Computed values

We ran r²SCAN on LiCa10In (I4/mmm) and found that its ΔH$_{f}$ is -0.1 eV/atom.
We ran HSE06 on lithium magnesium nitride (F-43m, No. 216) and found that its ΔH$_{f}$ is -0.7 eV/atom.
When Ca$_{4}$IrO$_{6}$ (R-3c, No. 167) is calculated with HSE06, the ΔH$_{f}$ is -2.4 eV/atom.
We ran r²SCAN on Ca$_{2}$HgSn (Fm-3m, No. 225) and found that its ΔH$_{f}$ is -0.7 eV/atom.